Computed values

Crystal; Symmetry; Theory; Remark; Formation energy from the elements [eV/atom]
Sn2S3Te; P3m1; HSE06+D3(BJ); -; -0.44
CaZn; P4/mmm; SevenNet-l3i5 (machine-learned potential); -; -0.24
AuBF5; P4/n; HSE06+D3(BJ); -; -1.96
NbTe2; P63/mmc; LDA; doubtful: it includes the strain energy of another functional's geometry; -0.45
HfTiV2Pd12; I4/mmm; PBEsol; -; -0.51
ordered HgS0.4Se0.2Te0.4; C2/m; PBEsol; -; -0.06
ordered HfS0.5Te1.5; P-3m1; PET-OMAD-S (machine-learned potential); doubtful: it includes the strain energy of another functional's geometry; -1.01
Ag3S3TeV; R3m; rSCAN; doubtful: it includes the strain energy of another functional's geometry; -0.42
NiTa3; Pm-3n; SevenNet-0 (machine-learned potential); -; -0.06
Ag3Sn4; R-3m; r2SCAN; doubtful: it includes the strain energy of another functional's geometry; 0.21
Co3Hf2Mn; R-3m; PBEsol; -; -0.39
ordered Sc0.625Ga0.375N; Cmm2; PET-OMat-S (machine-learned potential); -; -1.21
ordered Sn0.75Si0.75Ge0.5C; P3m1; LDA; doubtful: it includes the strain energy of another functional's geometry; 0.49
CdI4Ti2; C2/m; r2SCAN; -; -0.72
GaNb; Pnma; PET-OMat-S (machine-learned potential); -; -0.29
PtCo2Ge2; P4/mbm; rSCAN; doubtful: it includes the strain energy of another functional's geometry; -0.07